DFT results

Cd8S2Se3Te3 (space group Pm, #6); DFT-PBEsol; calculated band gap: 0.24 eV
InGa2AlAs4 (space group Cm, #8), under uniaxial strain of +1.5% in the [001] direction; DFT (LDA); calculated band gap: 0.39 eV